First-principles data

| Compound | Functional | Remark | Log10 of the forward rate constant in s⁻¹ (200 °C) | Log10 of the forward rate constant in s⁻¹ (300 °C) | Log10 of the forward rate constant in s⁻¹ (400 °C) | Log10 of the backward rate constant in s⁻¹ (300 °C, per site at unit coverages) |
|---|---|---|---|---|---|---|
| bond scission of adsorbed CH3N that gives CH3* and N* on ruthenium (10-11) | harmonic transition-state theory on optB88-vdW//rev-vdW-DF2 | the same calculation in rev-vdW-DF2 missed its lab check on barriers | -3.5 | -0.4 | 1.7 | -2.6 |
| Mo(PF2)(PF3)3* fragmentation step giving Mo(PF2)(PF3)2* + PF3* on an Mo(110) slab | harmonic transition-state theory on r2SCAN+rVV10//rev-vdW-DF2 | the same calculation in rev-vdW-DF2 missed its lab check on barriers; no saddle, as the path falls straight to the products | 9.1 | 9.9 | 10.4 | 6.7 |